crystal, space group, case, functional, quadrupole coupling eQVzz/h of ⁶⁹Ga [MHz], net spin on the atom (in its Voronoi cell) [electrons]
wurtzite GaN, P6_3mc, "As-Cd pair (As_N–Cd_Ga), charge 0, spin 1/2, about Cs symmetry, nucleus: Ga with 4 N at 1.93 to 1.95 Å, 4.93 Å from the atom with the most spin, mean of 2 alike", r2SCAN on HSE06 geometries, -5.59, 0.004
monoclinic Ga2O3, -, "Ca-Ti pair (Ca_Ga–Ti_Ga), charge +1, spin 1/2, on the Ga site with 6 O at a mean 2.00 Å and the Ga site with 6 O at a mean 2.00 Å, about C1 symmetry, nucleus: Ga with 4 O at 1.80 to 1.91 Å, 1.91 Å from the atom with the most spin", DD-PBE0 on HSE06 geometries, 37.4, -0.005